Simulation summary

Zn₃SSeTe (Imm2)
functional: OFR2
directionally averaged hole effective mass (harmonic mean): 0.262 m0